First-principles data

HSE run on c-In₂O₃, C at the O position (remark: a charge may not be stable) finished: ZPL for capture of a valence-band hole (initial charge state +3) = 2.36 eV, reorganization energy for hole capture by the q = +3 defect = 1.40 eV, emission peak energy for radiative hole capture in charge state +3 = 0.97 eV, 300 K emission peak width (FWHM) for capture of a VBM hole by the +3 charge state = 0.91 eV
transition-state theory on ωB97M-V//r²SCAN+rVV10 run on hydroxylated monoclinic ZrO₂ (1̄11) surface with a bridging OH density of 4.5 nm⁻², reaction O-H* + Hf(NMe2)4 → O-Hf(NMe2)3* + HNMe2 (Hf(NMe2)4 = tetrakis(dimethylamido)hafnium) at a full inhibitor layer of butanethiol (bound by BuSH + OH* → C4H9S* + H2O; 3.0 per nm²), less one molecule per cell,, 1.33 nm² periodic slab, gas held at 10 Pa (remark: not checked against measurements; an unconfirmed saddle; with estimated vibrations) finished: Ea(from adsorbed state, 250 °C) in the Arrhenius rate law = 0.58 eV, log10 k_fwd (k_fwd in s⁻¹, adsorbed reactant) at 250 °C = 7.5, log10 kr (reverse reaction, kr in s⁻¹) at 250 °C = 9.3, log10 of the probability of reaction per gas-surface collision at 250 °C = -1.2
HSE run on Y/Nb co-doped tetragonal HfO₂ (P42/nmc) with 3.12% Y and 3.12% Nb on the cation sites, zero pressure, one Hf₃₀YNbO₆₄ SQS (remark: not checked against measurements) finished: shortest pseudocubic lattice parameter = 5.064 Å, intermediate-length cell edge in the pseudocubic setting = 5.068 Å, longest edge of the pseudocubic cell = 5.198 Å
r²SCAN-D4//PBE0-D3(BJ) run on gas-phase reaction CrO2F2 → CrO2F + F finished: BDE at 298 K = 464.1 kJ mol⁻¹
rev-vdW-DF2 run on epsilon-HfH₂ (remark: not checked against measurements) finished: free energy of formation at 200 °C from solid hafnium and H₂ gas at 1 bar, with harmonic phonons = -0.247 eV/atom, free energy of formation at 300 °C from solid hafnium and H₂ gas at 1 bar, with harmonic phonons = -0.198 eV/atom, free energy of formation at 400 °C from solid hafnium and H₂ gas at 1 bar, with harmonic phonons = -0.148 eV/atom
transition-state theory on ωB97M-V//r²SCAN+rVV10 run on a-HfO₂ (6.7 OH/nm²), reaction [C6H5N]H* + HfCp2Me2 → [C6H5N]Hf(C5H5)2Me* + CH4 (HfCp2Me2 = bis(cyclopentadienyl)dimethylhafnium) at a full inhibitor layer of aniline (bound by aniline + OH* → C6H6N* + H2O; 4.2 per nm²), less one molecule per cell,, 1.19 nm² periodic slab, gas held at 10 Pa (remark: not checked against measurements; one patch of a glass that a learned potential made; with estimated vibrations) finished: Ea(from adsorbed state, 250 °C) in the Arrhenius rate law = 1.63 eV, log10 k_fwd (k_fwd in s⁻¹, adsorbed reactant) at 250 °C = -4.9, log10 kr (reverse reaction, kr in s⁻¹) at 250 °C = -0.5, log10 of the probability of reaction per gas-surface collision at 250 °C = -14.9
PBE0-D3(BJ)//ωB97X-D3(BJ) run on gas-phase negative ion formation via e⁻ + HfF₄(AsH₃) → HfF₃(AsH₃) + F⁻ (remark: not checked against measurements) finished: reaction threshold energy from thermochemistry at 0 K = 3.57 eV
optB88-vdW//rev-vdW-DF2 run on surface reaction CH₂CHCHC* + O* ⟶ CHCHCHC* + OH* on the Ru(101̄1) slab (remark: the same calculation in rev-vdW-DF2 missed its lab check; a lower path, on which other bonds change too, may exist) finished: activation barrier from reactants adsorbed at infinite separation = 1.60 eV
PBE0-D3(BJ) run on gaseous MnI finished: permanent electric dipole moment = 2.94 D, energy of the highest occupied molecular orbital = -5.74 eV, calculated H-L gap = 3.17 eV, vibrational zero-point energy = 1.4 kJ mol⁻¹, molar entropy under standard conditions of pressure, 298 K = 273 J/(mol K), strongest infrared absorption peak, harmonic wavenumber = 234 cm^-1
r²SCAN+rVV10 run on α-cristobalite SiO₂(101) surface with 4.9 single silanol groups per nm², band of the O-H stretch of weakly hydrogen-bonded OH bonded to Si (one mode per cell) at the reacting site before the step O-H* + Si(nPr)Cl3 → O-SiCl3* + C3H8, A_cell = 1.6 nm² (remark: not checked against measurements) finished: IR intensity per cell with the field normal to the surface = 18 km/mol
r²SCAN run on wurtzite AlN, complex formed by Si at the Al position and O at the N position, most stable geometry for each charge state (remark: not checked against measurements) finished: lowest eigenvalue of the elastic dipole tensor in charge state 0 (positive for lattice expansion) = -1.3 eV, intermediate eigenvalue of the elastic dipole tensor in charge state 0 (positive for lattice expansion) = -1.2 eV, P1 in the 0 charge state (elastic dipole principal values ordered P1 ≥ P2 ≥ P3, positive for dilatation of the crystal) = 12.5 eV
optB88-vdW//r²SCAN+rVV10 run on pristine W(110), full inhibitor layer of imidazole (bound by imidazole → C3H3N2* + ½ H2), surface cell area 1.48 nm², 6.1 molecules nm⁻² (remark: r2SCAN+rVV10 missed its lab check on layers' densities and losses) finished: mean energy of reaction per molecule = -1.65 eV, ΔE_rxn for re-adsorbing the most weakly bound molecule = -1.23 eV
PBE0-D3(BJ) run on gas-phase reaction BH3 + HF → BH2F + H2 finished: 298 K reaction enthalpy = -132.5 kJ mol⁻¹, reaction entropy change at 298 K, 1 bar = -9 J/(mol K)
LC-ωPBE-D3(BJ)/SMD//B3LYP-D4 run on the aqueous cleavage of the Si-Si bond of SiH2(OH)-Si(OH)3 (a cluster model of silicon) by F⁻, 3 further explicit waters, etchant at 1 mol/L, associative path (remark: this method missed its lab check) finished: complexation free energy at 25 °C (reactant complex minus separated reactants) = 12.5 kJ mol⁻¹, ΔG for forming the first intermediate, an adduct, from the separate reactants at 25 °C = 28.0 kJ mol⁻¹, ΔG(separated reactants → TS2) for Si–Si bond cleavage at 25 °C = 99.5 kJ mol⁻¹, Gibbs energy of the 2nd intermediate with respect to the infinitely separated reactants at 25 °C (bond ruptured, new group attached to the centre) = 94.2 kJ mol⁻¹, ΔG(TS3, 2 H transfers) vs. separated reactants at 25 °C = 89.3 kJ mol⁻¹, Gibbs free energy of the product complex relative to the separated reactants at 25 °C = -87.2 kJ mol⁻¹
transition-state theory on rev-vdW-DF2//r²SCAN+rVV10 (no better than guessing on published processes) run on bare Mo(110) versus amorphous TiO2 with 4.1 OH per nm², initial uptake of MoCl5 after the inhibitor pyridine (100 Pa; a layer with a one-molecule gap in each cell wherever it stays), precursor at 10 Pa (remark: this method missed its lab check on sticking probabilities; first steps on ideal surfaces, not a film's selectivity; one patch of a glass that a learned potential made; the limits are for a further step that takes 1 s or no time; this approach missed its lab check on selectivity; uptake on Mo(110) may be too high) finished: lower limit of log10 of the uptake-rate ratio Mo(110)/TiO₂ at 400 °C = -0.2, lower limit of log10 of the uptake-rate ratio Mo(110)/TiO₂ at 550 °C = -2.9, upper limit of log10(R_Mo(110)/R_TiO₂) for uptake at 400 °C = 1.0, upper limit of log10(R_Mo(110)/R_TiO₂) for uptake at 550 °C = 1.9
r²SCAN ΔSCF on r²SCAN+rVV10 geometries run on CoSi₂(111) without adsorbates, its outer trilayer consisting of one Co plane between two Si planes, surface Si atom (bonded to 3 Co, and to N of the adsorbate; 0.2 Å above the adsorbate-free surface's top heavy atom) beside intact adsorbed trisilylamine, coverage 0.91 × 10¹⁴ cm⁻² (remark: its lab check passed, but had no case like this; at best metastable, as a reacted form is lower) finished: binding energy Eb of the silicon 2p3/2 level with respect to the Fermi energy after calibration to one experimental line = 99.42 eV, Si 2p3/2 core-level shift with respect to the substrate line = 0.03 eV, initial-state part of BE(Si 2p3/2) − BE(substrate Si 2p3/2) = 0.18 eV, final-state contribution to the Si 2p3/2 core-level shift relative to the substrate peak = -0.15 eV